Q: What does r2SCAN give for O vacancy decorated with 2 F atoms near the amorphous SiO₂/amorphous InGaZnO₄ interface (within non-crystalline InGaZnO₄, 2.2 Å from interface no. 1) (remark: one site in one model; a lower structure may be missing; not checked against measurements)?
A: The ΔE_pass relative to F₂ molecules, EF at mid-gap of a-InGaZnO₄ (negative = exothermic) is -6.38 eV and the passivation reaction energy (negative if exothermic) from 2 HF, releasing H₂, Fermi level at mid-gap of amorphous InGaZnO₄ is -0.75 eV.

Task: estimate the r2SCAN result for oxygen vacancy with incorporated fluorine near the interface between amorphous Al₂O₃ and the amorphous InGaZnO₄ beneath it (within non-crystalline InGaZnO₄, 6.6 Å from interface no. 2) (remark: one site in one model; a lower structure may be missing; not checked against measurements).
Answer: ΔE_pass relative to F₂ molecules, EF at mid-gap of a-InGaZnO₄ (negative = exothermic) -3.41 eV and passivation reaction energy at the midgap Fermi level of amorphous InGaZnO₄, HF consumed and 1/2 H₂ formed (negative if exothermic) -0.59 eV

Task: estimate the HSE06 result for an O vacancy with added F near the interface of amorphous Al2O3 on amorphous In3GaZn2O8 (0.4 Å into the amorphous Al2O3 from interface 1) (remark: one site in one model; a lower structure may be missing; not checked against measurements).
Answer: ΔE_pass relative to F₂ molecules, EF at mid-gap of a-In₃GaZn₂O₈ (negative = exothermic) -2.69 eV and passivation reaction energy at the midgap Fermi level of amorphous In₃GaZn₂O₈, HF consumed and 1/2 H₂ formed (negative if exothermic) 0.21 eV